Relaxed structures from a DFT study of Mo on Hf's site at the coherent twin boundary through the cations on (111) in HfN (Fm-3m)

They can include metastable forms and reference structures, such as a clean host or a free molecule. Learned potentials proposed many of the starting structures, and made any amorphous part.

A guest at one site (Hf125MoN126), relaxed in r2SCAN:
252
Lattice="9.6 0 0 -4.8 8.3139 0 0 0 36.7369" pbc="T T T"
Hf 1.6 0.924 1.239
Hf 4.798 0.926 1.249
Hf 8.002 0.926 1.249
Hf -0.001 3.692 1.249
Hf 3.201 3.692 1.249
Hf 6.4 3.695 1.247
Hf -1.603 6.467 1.249
Hf 1.6 6.466 1.236
Hf 4.803 6.467 1.249
N 0 1.847 2.548
N 3.2 1.847 2.548
N 6.4 1.841 2.541
N -1.594 4.622 2.541
N 1.6 4.621 2.542
N 4.794 4.622 2.541
N -3.2 7.39 2.548
N 0.002 7.389 2.542
N 3.198 7.389 2.542
Hf 0.005 0.003 3.854
Hf 3.195 0.003 3.854
Hf 1.6 2.766 3.854
Hf 4.811 2.778 3.854
Hf 7.989 2.778 3.854
Hf 0.003 5.544 3.862
Hf 3.197 5.544 3.862
Hf 6.4 5.53 3.854
Hf 1.6 8.31 3.862
N 1.6 0.924 5.189
N 4.792 0.926 5.182
N 8.008 0.926 5.182
N 0.002 3.687 5.182
N 3.198 3.687 5.182
N 6.4 3.695 5.191
N -1.605 6.472 5.182
N 1.6 6.466 5.179
N 4.805 6.472 5.182
Hf 0.003 1.846 6.467
Hf 3.197 1.846 6.467
Hf 6.4 1.849 6.466
Hf -1.602 4.618 6.466
Hf 1.6 4.639 6.456
Hf 4.802 4.618 6.466
Hf -3.2 7.393 6.467
Hf 0.017 7.38 6.456
Hf 3.183 7.38 6.456
N 0.007 0.004 7.742
N 3.193 0.004 7.742
N 6.4 0.009 7.738
N -1.581 2.76 7.744
N 1.6 2.763 7.742
N 4.781 2.76 7.744
N -0.008 5.538 7.738
N 3.208 5.538 7.738
N -3.2 5.565 7.744
Mo 1.6 0.924 9.122
Hf 4.778 0.913 9.122
Hf 8.022 0.913 9.122
Hf 0.02 3.681 9.122
Hf 3.18 3.681 9.122
Hf 6.4 3.695 9.122
Hf -1.602 6.491 9.122
Hf 1.6 6.466 9.122
Hf 4.802 6.491 9.122
N 0.007 0.004 10.503
N 3.193 0.004 10.503
N 6.4 0.009 10.506
N -1.581 2.76 10.5
N 1.6 2.764 10.503
N 4.781 2.76 10.5
N -0.008 5.538 10.506
N 3.208 5.538 10.506
N -3.2 5.564 10.5
Hf 0.002 1.846 11.776
Hf 3.198 1.846 11.776
Hf 6.4 1.849 11.778
Hf -1.601 4.618 11.778
Hf 1.6 4.639 11.789
Hf 4.801 4.618 11.778
Hf -3.2 7.393 11.776
Hf 0.018 7.38 11.789
Hf 3.182 7.38 11.789
N 1.6 0.924 13.056
N 4.792 0.926 13.063
N 8.008 0.926 13.063
N 0.002 3.687 13.063
N 3.198 3.687 13.063
N 6.4 3.695 13.054
N -1.606 6.472 13.063
N 1.6 6.466 13.066
N 4.806 6.472 13.063
Hf 0.005 0.003 14.39
Hf 3.195 0.003 14.39
Hf 1.6 2.766 14.39
Hf 4.811 2.778 14.391
Hf 7.989 2.778 14.391
Hf 0.003 5.545 14.382
Hf 3.197 5.545 14.382
Hf 6.4 5.529 14.391
Hf 1.6 8.31 14.382
N 0 1.847 15.696
N 3.2 1.847 15.696
N 6.4 1.841 15.703
N -1.594 4.622 15.703
N 1.6 4.621 15.703
N 4.794 4.622 15.703
N -3.2 7.39 15.696
N 0.002 7.389 15.703
N 3.198 7.389 15.703
Hf 1.6 0.924 17.006
Hf 4.798 0.926 16.995
Hf 8.002 0.926 16.995
Hf -0.001 3.692 16.995
Hf 3.201 3.692 16.995
Hf 6.4 3.695 16.997
Hf -1.603 6.467 16.995
Hf 1.6 6.466 17.009
Hf 4.803 6.467 16.995
N 6.4 0.002 18.302
N 1.6 2.774 18.306
N 4.803 2.773 18.307
N 7.997 2.773 18.307
N -0.002 5.541 18.302
N 3.202 5.541 18.302
N 6.4 5.539 18.307
N -1.598 8.312 18.306
N 4.798 8.312 18.306
Hf 0 1.848 19.613
Hf 3.2 1.848 19.613
Hf 6.4 1.844 19.615
Hf -1.597 4.621 19.615
Hf 1.6 4.62 19.614
Hf 4.797 4.621 19.615
Hf -3.2 7.39 19.613
Hf 0.001 7.389 19.614
Hf 3.199 7.389 19.614
N 1.6 0.924 20.914
N 4.797 0.924 20.912
N 8.003 0.924 20.912
N 0.001 3.693 20.912
N 3.199 3.693 20.912
N 6.4 3.695 20.908
N -1.602 6.468 20.912
N 1.6 6.466 20.916
N 4.802 6.468 20.912
Hf 6.4 0.003 22.218
Hf 1.6 2.774 22.219
Hf 4.801 2.772 22.219
Hf 7.999 2.772 22.219
Hf -0.002 5.541 22.218
Hf 3.202 5.541 22.218
Hf 6.4 5.541 22.219
Hf -1.597 8.312 22.219
Hf 4.797 8.312 22.219
N -0.001 1.848 23.546
N 3.201 1.848 23.546
N 6.4 1.845 23.55
N -1.598 4.62 23.55
N 1.6 4.619 23.548
N 4.798 4.62 23.55
N -3.2 7.389 23.546
N 0 7.39 23.548
N 3.2 7.39 23.548
Hf 1.6 0.924 24.838
Hf 4.799 0.924 24.841
Hf 8.001 0.924 24.841
Hf 0 3.694 24.841
Hf 3.2 3.694 24.841
Hf 6.4 3.695 24.835
Hf -1.601 6.467 24.841
Hf 1.6 6.466 24.838
Hf 4.801 6.467 24.841
N 0 0 26.101
N 3.2 0 26.101
N 6.4 0.001 26.1
N -1.6 2.772 26.1
N 1.6 2.772 26.101
N 4.8 2.772 26.1
N -3.2 5.542 26.1
N -0.001 5.542 26.1
N 3.201 5.542 26.1
Hf 0 1.847 27.491
Hf 3.2 1.847 27.491
Hf 6.4 1.848 27.491
Hf -1.601 4.618 27.491
Hf 1.6 4.62 27.491
Hf 4.801 4.618 27.491
Hf -3.2 7.39 27.491
Hf 0.001 7.389 27.491
Hf 3.199 7.389 27.491
N 0 0 28.881
N 3.2 0 28.881
N 6.4 0.001 28.881
N -1.6 2.771 28.881
N 1.6 2.772 28.881
N 4.8 2.771 28.881
N -3.2 5.542 28.881
N -0.001 5.542 28.881
N 3.201 5.542 28.881
Hf 1.6 0.924 30.144
Hf 4.799 0.924 30.14
Hf 8.001 0.924 30.14
Hf 0 3.694 30.14
Hf 3.2 3.694 30.14
Hf 6.4 3.695 30.146
Hf -1.601 6.467 30.14
Hf 1.6 6.466 30.144
Hf 4.801 6.467 30.14
N -0.001 1.848 31.435
N 3.201 1.848 31.435
N 6.4 1.845 31.432
N -1.598 4.62 31.432
N 1.6 4.619 31.433
N 4.798 4.62 31.432
N -3.2 7.389 31.435
N 0 7.39 31.433
N 3.2 7.39 31.433
Hf 6.4 0.002 32.764
Hf -1.601 2.772 32.763
Hf 1.6 2.774 32.762
Hf 4.801 2.772 32.763
Hf -3.2 5.541 32.763
Hf -0.002 5.541 32.764
Hf 3.202 5.541 32.764
Hf -1.598 8.312 32.762
Hf 4.798 8.312 32.762
N 1.6 0.924 34.067
N 4.798 0.924 34.069
N 8.002 0.924 34.069
N 0.001 3.693 34.069
N 3.199 3.693 34.069
N 6.4 3.695 34.073
N -1.602 6.468 34.069
N 1.6 6.466 34.066
N 4.802 6.468 34.069
Hf 0 1.848 35.368
Hf 3.2 1.848 35.368
Hf 6.4 1.844 35.366
Hf -1.597 4.621 35.366
Hf 1.6 4.62 35.367
Hf 4.797 4.621 35.366
Hf -3.2 7.39 35.368
Hf 0.001 7.389 35.367
Hf 3.199 7.389 35.367
N 6.4 0.002 36.679
N 1.6 2.774 36.676
N 4.803 2.773 36.675
N 7.997 2.773 36.675
N -0.002 5.541 36.679
N 3.202 5.541 36.679
N 6.4 5.539 36.675
N -1.598 8.313 36.676
N 4.798 8.313 36.676
